{"formula": "cesium strontium bromide", "sg": "#63", "xc": "r2SCAN+rVV10", "formation enthalpy [eV per atom]": -2.29}